With LDA, we obtain for a neutral vacant Pt site (next to 1 S and 5 Se) in Pt₃S₂Se₄ [C2/m, monoclinic] (27 atoms per supercell) (remark: doubtful: the cell, or its vacuum, may be too small for this result) a density of states within about 0.4 eV of the Fermi energy of 0.227 states/eV per atom. Calculations on B at the C position (next to 6 Hf) in Hf₃TaC₄ [R-3m, rhombohedral] (substitution level 1/16) with PBE yield a density of states within about 0.4 eV of the Fermi energy of 0.220 states/eV per atom. With LDA, we obtain for a neutral vacant S site in rocksalt yttrium monosulphide [Fm-3m, cubic] (32 atoms per supercell) a density of states within about 0.4 eV of the Fermi energy of 0.487 states/eV per atom. With r2SCAN, we obtain for Hf substituting for Nb in TiNbCuAl5 [P4/mmm] (1 in 4) a density of states within about 0.4 eV of the Fermi energy of 0.640 states/eV per atom. Calculations on a neutral Ta-on-W antisite in CsCl-type TaW (32 atoms per supercell) with PBE yield a density of states within about 0.4 eV of the Fermi energy of 0.752 states/eV per atom. Calculations on La₃Al [Pm-3m, cubic] with PBE yield a density of states within about 0.4 eV of the Fermi energy of 1.039 states/eV per atom. With PBEsol, we obtain for Ge substituting for Al in GaAlPSb [R3m] (1 in 7) (remark: doubtful) a density of states within about 0.4 eV of the Fermi energy of 0.140 states/eV per atom. With r2SCAN+rVV10, we obtain for a neutral Te self-interstitial in TaMoSe₂Te₂ [P-6m2, hexagonal] (24 atoms per supercell) (remark: doubtful: the cells may differ in a second way, such as a distortion that only some of them made, so their differences needn't come from the stated change) a density of states within about 0.4 eV of the Fermi energy of 0.344 states/eV per atom. With PBE, we obtain for face-centered cubic gold a density of states within about 0.4 eV of the Fermi energy of 0.312 states/eV per atom, a modulus of rigidity (Hill average) of 18.61 GPa, a VRH-averaged elastic modulus E of 53.47 GPa, a single-crystal elastic constant C11 of 155.1 GPa, a single-crystal elastic constant C12 of 133.1 GPa and a single-crystal elastic constant C44 of 26.46 GPa. Experiment gives it a shear modulus of 28.5 GPa (polycrystal, hard-drawn), a Young's modulus of 78 GPa (293 K), a C11 of 186 GPa (single crystal, 298 K, adiabatic), a C12 of 163.8 GPa (single crystal) and a C44 of 42 GPa (fcc). With r2SCAN, we obtain for TiMoAl₆ [P4/mmm, tetragonal] (at a (001) biaxial strain of -1.2%) a density of states within about 0.4 eV of the Fermi energy of 0.269 states/eV per atom. With PBEsol, we obtain for TiSi2TaC4 [P3m1] a density of states within about 0.4 eV of the Fermi energy of 0.252 states/eV per atom. Calculations on neutral H at an interstitial site in C15b MgCu₄Sn (24 atoms per supercell) with r2SCAN yield a density of states within about 0.4 eV of the Fermi energy of 0.141 states/eV per atom. Calculations on a neutral Nb vacancy in Ta2NbN3 [Pmc21] (24-atom cell) with optB88-vdW yield a density of states within about 0.4 eV of the Fermi energy of 0.249 states/eV per atom. With vdW-DF, we obtain for Ge₂Si₉C [P3m1, trigonal] (remark: doubtful: the average over energy may be far from the value at the Fermi level itself, and can even change the other way) a density of states within about 0.4 eV of the Fermi energy of 0.063 states/eV per atom. Calculations on a neutral Zr interstitial in HfZrC2 [R-3m] (28-atom cell) with PBEsol yield a density of states within about 0.4 eV of the Fermi energy of 0.245 states/eV per atom. Calculations on Pb at the Ga position (next to 3 In and 6 La) in In₃La₃TlGa₂ [P3, trigonal] (substitution level 1/6) with PBE yield a density of states within about 0.4 eV of the Fermi energy of 0.631 states/eV per atom.